G0W0@ωB97X-D3(BJ)//ωB97X-D3(BJ) gives gaseous Ru(allyl) (name: (allyl)ruthenium) (remark: not checked against measurements) a binding energy of occupied level 7 (counted from the highest, with levels of like energy grouped) of 7.9 eV, a binding energy of occupied level 8 (counted from the highest, with levels of like energy grouped) of 9.2 eV, a binding energy of occupied level 9 (counted from the highest, with levels of like energy grouped) of 10.4 eV, a binding energy of occupied level 10 (counted from the highest, with levels of like energy grouped) of 12.7 eV, a binding energy of occupied level 11 (counted from the highest, with levels of like energy grouped) of 13.2 eV and a binding energy of occupied level 12 (counted from the highest, with levels of like energy grouped) of 14.1 eV.

G0W0@ωB97X-D3(BJ)//ωB97X-D3(BJ) predicts that gaseous Ir(allyl)2 (name: bis(allyl)iridium) (remark: not checked against measurements) has a binding energy of occupied level 7 (counted from the highest, with levels of like energy grouped) of 9.1 eV, a binding energy of occupied level 8 (counted from the highest, with levels of like energy grouped) of 9.4 eV, a binding energy of occupied level 9 (counted from the highest, with levels of like energy grouped) of 10.4 eV, a binding energy of occupied level 10 (counted from the highest, with levels of like energy grouped) of 10.5 eV, a binding energy of occupied level 11 (counted from the highest, with levels of like energy grouped) of 10.7 eV and a binding energy of occupied level 12 (counted from the highest, with levels of like energy grouped) of 12.1 eV.

G0W0@ωB97X-D3(BJ)//ωB97X-D3(BJ) gives gaseous NiCl (name: nickel monochloride) (remark: not checked against measurements; an electronic state is unsure) a binding energy of occupied level 7 (counted from the highest, with levels of like energy grouped) of 11.1 eV, a binding energy of occupied level 8 (counted from the highest, with levels of like energy grouped) of 11.4 eV, a binding energy of occupied level 9 (counted from the highest, with levels of like energy grouped) of 11.7 eV, a binding energy of occupied level 10 (counted from the highest, with levels of like energy grouped) of 12.5 eV and a binding energy of occupied level 11 (counted from the highest, with levels of like energy grouped) of 23.1 eV.

G0W0@ωB97X-D3(BJ)//ωB97X-D3(BJ) gives gaseous MoCl3(PMe3)2 (name: trichlorobis(trimethylphosphine)molybdenum) (remark: not checked against measurements) a binding energy of occupied level 7 (counted from the highest, with levels of like energy grouped) of 9.9 eV, a binding energy of occupied level 8 (counted from the highest, with levels of like energy grouped) of 10.2 eV, a binding energy of occupied level 9 (counted from the highest, with levels of like energy grouped) of 10.5 eV, a binding energy of occupied level 10 (counted from the highest, with levels of like energy grouped) of 10.7 eV, a binding energy of occupied level 11 (counted from the highest, with levels of like energy grouped) of 10.7 eV and a binding energy of occupied level 12 (counted from the highest, with levels of like energy grouped) of 10.9 eV.

G0W0@ωB97X-D3(BJ)//ωB97X-D3(BJ) predicts that gaseous SiMe2(NHSiMe3) (name: dimethyl(trimethylsilylamido)silicon) (remark: not checked against measurements) has a binding energy of occupied level 7 (counted from the highest, with levels of like energy grouped) of 11.9 eV, a binding energy of occupied level 8 (counted from the highest, with levels of like energy grouped) of 13.4 eV, a binding energy of occupied level 9 (counted from the highest, with levels of like energy grouped) of 13.7 eV, a binding energy of occupied level 10 (counted from the highest, with levels of like energy grouped) of 14.0 eV, a binding energy of occupied level 11 (counted from the highest, with levels of like energy grouped) of 14.4 eV and a binding energy of occupied level 12 (counted from the highest, with levels of like energy grouped) of 14.8 eV.

G0W0@ωB97X-D3(BJ)//ωB97X-D3(BJ) predicts that gaseous Ge(CH2Ph)Cl3 (name: (benzyl)trichlorogermane) has a binding energy of occupied level 7 (counted from the highest, with levels of like energy grouped) of 12.7 eV, a binding energy of occupied level 8 (counted from the highest, with levels of like energy grouped) of 13.8 eV, a binding energy of occupied level 9 (counted from the highest, with levels of like energy grouped) of 14.0 eV, a binding energy of occupied level 10 (counted from the highest, with levels of like energy grouped) of 14.6 eV, a binding energy of occupied level 11 (counted from the highest, with levels of like energy grouped) of 16.0 eV and a binding energy of occupied level 12 (counted from the highest, with levels of like energy grouped) of 17.3 eV.

G0W0@ωB97X-D3(BJ)//ωB97X-D3(BJ) gives gaseous Pd(acac) (name: (acetylacetonato)palladium) (remark: not checked against measurements) a binding energy of occupied level 7 (counted from the highest, with levels of like energy grouped) of 9.8 eV, a binding energy of occupied level 8 (counted from the highest, with levels of like energy grouped) of 9.8 eV, a binding energy of occupied level 9 (counted from the highest, with levels of like energy grouped) of 10.1 eV, a binding energy of occupied level 10 (counted from the highest, with levels of like energy grouped) of 10.9 eV, a binding energy of occupied level 11 (counted from the highest, with levels of like energy grouped) of 11.3 eV and a binding energy of occupied level 12 (counted from the highest, with levels of like energy grouped) of 11.4 eV.

G0W0@ωB97X-D3(BJ)//ωB97X-D3(BJ) gives gaseous BMe(OH) (name: hydroxo(methyl)boron) (remark: not checked against measurements) a binding energy of occupied level 7 (counted from the highest, with levels of like energy grouped) of 14.9 eV, a binding energy of occupied level 8 (counted from the highest, with levels of like energy grouped) of 15.5 eV, a binding energy of occupied level 9 (counted from the highest, with levels of like energy grouped) of 19.4 eV, a binding energy of occupied level 10 (counted from the highest, with levels of like energy grouped) of 23.0 eV and a binding energy of occupied level 11 (counted from the highest, with levels of like energy grouped) of 32.5 eV.

G0W0@ωB97X-D3(BJ)//ωB97X-D3(BJ) gives gaseous CoCl2(SMe2) (name: dichloro(dimethyl sulfide)cobalt) (remark: not checked against measurements) a binding energy of occupied level 7 (counted from the highest, with levels of like energy grouped) of 11.1 eV, a binding energy of occupied level 8 (counted from the highest, with levels of like energy grouped) of 11.3 eV, a binding energy of occupied level 9 (counted from the highest, with levels of like energy grouped) of 11.3 eV, a binding energy of occupied level 10 (counted from the highest, with levels of like energy grouped) of 11.7 eV, a binding energy of occupied level 11 (counted from the highest, with levels of like energy grouped) of 11.7 eV and a binding energy of occupied level 12 (counted from the highest, with levels of like energy grouped) of 11.9 eV.

G0W0@ωB97X-D3(BJ)//ωB97X-D3(BJ) gives gaseous Co(tBu-dad) (name: (1,4-di-tert-butyl-1,4-diazabutadiene)cobalt) (remark: not checked against measurements; a ground state's spin is unsure) a binding energy of occupied level 7 (counted from the highest, with levels of like energy grouped) of 8.4 eV, a binding energy of occupied level 8 (counted from the highest, with levels of like energy grouped) of 8.5 eV, a binding energy of occupied level 9 (counted from the highest, with levels of like energy grouped) of 9.7 eV, a binding energy of occupied level 10 (counted from the highest, with levels of like energy grouped) of 9.8 eV, a binding energy of occupied level 11 (counted from the highest, with levels of like energy grouped) of 10.3 eV and a binding energy of occupied level 12 (counted from the highest, with levels of like energy grouped) of 10.6 eV.

G0W0@ωB97X-D3(BJ)//ωB97X-D3(BJ) gives gaseous MoS (name: molybdenum monosulfide) (remark: not checked against measurements) a binding energy of occupied level 7 (counted from the highest, with levels of like energy grouped) of 10.3 eV, a binding energy of occupied level 8 (counted from the highest, with levels of like energy grouped) of 10.5 eV, a binding energy of occupied level 9 (counted from the highest, with levels of like energy grouped) of 10.8 eV and a binding energy of occupied level 10 (counted from the highest, with levels of like energy grouped) of 19.6 eV.

G0W0@ωB97X-D3(BJ)//ωB97X-D3(BJ) gives gaseous Ir(SiH3)(CO) (name: carbonyl(silyl)iridium) (remark: not checked against measurements) a binding energy of occupied level 7 (counted from the highest, with levels of like energy grouped) of 12.6 eV, a binding energy of occupied level 8 (counted from the highest, with levels of like energy grouped) of 15.5 eV, a binding energy of occupied level 9 (counted from the highest, with levels of like energy grouped) of 16.2 eV, a binding energy of occupied level 10 (counted from the highest, with levels of like energy grouped) of 17.7 eV, a binding energy of occupied level 11 (counted from the highest, with levels of like energy grouped) of 19.1 eV and a binding energy of occupied level 12 (counted from the highest, with levels of like energy grouped) of 34.2 eV.